Computed values

the gas-phase dissociative ionization e⁻ + Ru(iPrCp)2 → Ru(iPrCp)⁺ + iPrCp + 2 e⁻ by ωB97M-V//ωB97X-D3(BJ) (remark: not checked against measurements) → thermodynamic threshold energy at 0 K 11.47 eV
electron-impact ion-pair formation from gas-phase RuBr(CO)₃ giving Ru(CO)₃⁺ and Br⁻ by r2SCAN-D4//ωB97X-D3(BJ) (remark: not checked against measurements) → thermodynamic threshold energy at 0 K 7.39 eV
the gas-phase dissociative ionization e⁻ + Se(NEtMe)(OH) → Se(OH) + NEtMe⁺ (rearranged) + 2 e⁻ by CCSD(T)//ωB97X-D3(BJ) (remark: not checked against measurements) → thermodynamic threshold energy at 0 K 7.53 eV
the gas-phase dissociative ionization e⁻ + MoCp(CO)3 → Mo(CO)3⁺ + Cp + 2 e⁻ by ωB97M-V//ωB97X-D3(BJ) (remark: not checked against measurements) → thermodynamic threshold energy at 0 K 11.76 eV
the gas-phase dissociative electron attachment e⁻ + NiHI → NiI⁻ + H by ωB97M-V//ωB97X-D3(BJ) (remark: not checked against measurements; a ground state's spin is unsure) → thermodynamic threshold energy at 0 K 0.76 eV
gas-phase dissociative ionization e⁻ + Se(SiMe3)2 → Se(SiMe3)⁺ + SiMe3 + 2 e⁻ by r2SCAN-D4//ωB97X-D3(BJ) (remark: not checked against measurements) → thermodynamic threshold energy at 0 K 11.79 eV
gas-phase dissociative electron attachment e⁻ + SbH2(NMe2) → SbH2 + NMe2⁻ by ωB97M-V//ωB97X-D3(BJ) (remark: not checked against measurements) → thermodynamic threshold energy at 0 K 1.54 eV
reaction SeCl(SH)(g) + e⁻ → SeCl⁺(g) + SH(g) + 2e⁻ by CCSD(T)//ωB97X-D3(BJ) (remark: not checked against measurements) → thermodynamic threshold energy at 0 K 11.68 eV
the gas-phase ion-pair formation e⁻ + SnMe2Et → SnMe2⁻ + C2H5⁺ + e⁻ by B2GP-PLYP-D3(BJ)//ωB97X-D3(BJ) (remark: not checked against measurements) → thermodynamic threshold energy at 0 K 8.80 eV
reaction WO₂(OH)(g) + e⁻ → WO₂⁺(g) + OH(g) + 2e⁻ by r2SCAN-D4//ωB97X-D3(BJ) (remark: not checked against measurements) → thermodynamic threshold energy at 0 K 14.04 eV
gas-phase dissociative ionization e⁻ + P2 → P⁺ + P + 2 e⁻, parent molecule: diphosphorus by r2SCAN-D4//ωB97X-D3(BJ) (remark: not checked against measurements) → thermodynamic threshold energy at 0 K 15.44 eV
gas-phase dissociative ionization e⁻ + Pt(CO)2(CNMe) → Pt(CO)(CNMe)⁺ + CO + 2 e⁻, CNMe: methyl isocyanide by PBE0-D3(BJ)//ωB97X-D3(BJ) (remark: not checked against measurements) → thermodynamic threshold energy at 0 K 8.91 eV